H-terminated Si(110) surface, one H atop each top Si atom, after Br substitution of 2.4 H nm⁻², removal of one surface atom as SiBr2(g), surface area of 1.25 nm² per cell | RPBE//r2SCAN+rVV10 (remark: not checked against measurements; an upper bound) | ΔE_removal at the most favorable site found, with any ligands drawn from the surface 3.93 eV